Calculated properties

Crystal  Theory  Remark  Result
P-3m1 MgBr2(0001) on P-4m2 InGaSb2(100) [zincblende (110)]  r2SCAN+rVV10  -  work of separation 0.154 J/m2; smallest cross-interface atomic separation 3.65 Å; interface dipole potential -0.128 eV
Ni3Sn4(100)/aluminum nitride (10-10) Schottky contact  r2SCAN+rVV10 with HSE06 band edges  this method failed a lab check: a barrier's change between two metals on one substrate  n-SBH 3.08 eV; p-SBH 2.56 eV